When Mg3VRh4 [R-3m, rhombohedral] is calculated with HSE06 hybrid DFT (remark: doubtful: it includes the strain energy of another functional's geometry), the energy of formation is -0.67 eV/atom.